First-principles data

Formula & Symmetry & Case & Functional & Result \\
\hline
MgZn$_2$O$_3$ & P3m1 & +2% equibiaxial strain in (0001) & BEEF-vdW & strain energy E$_s$ 6.823 meV per atom; average in-plane stress (σ$_{xx}$ + σ$_{yy}$)/2 (tensile > 0) 4.626 GPa \\
AlBP$_2$ & P3m1 & uniaxially strained by -1% along [11$\bar{2}$0] & PBEsol & strain energy E$_s$ 0.943 meV per atom; applied uniaxial stress (σ > 0 for tension) -1.911 GPa \\
ReO3-type tungsten trioxide & - & shear strain of +6.75% between the [001] and [110] directions & r2SCAN & strain energy E$_s$ 14.59 meV per atom; shear stress τ 5.079 GPa \\
antifluorite lithium oxide & - & shear strain of +6.75% between the [001] and [110] directions & optB88-vdW & strain energy E$_s$ 6.743 meV per atom; shear stress τ 3.871 GPa \\